Formula & Case & Theory & Remark & Average absolute nuclear quadrupole coupling constant C_Q of ⁷¹Ga across all sites [MHz] & Mean abs(C_Q) of ⁷¹Ga (33 sites, Ga–O CN = 4) [MHz] & Mean abs(C_Q) of ⁷¹Ga (25 sites, Ga–O CN = 5) [MHz] \\
\hline
amorphous oxide of Ga and Zn in the atomic ratio 5:1 & 60 Ga atoms, quenched structure 8, no defects & LAK on r2SCAN geometries & such values missed their lab check; a learned potential made the glass & 15.3 & 15.3 & 15.3 \\